Simulation summary

SnGaAg [P4/nmm, no. 129] / r2SCAN / resistivity times mean free path along worst axis 15.7 ×10⁻¹⁶ Ω m²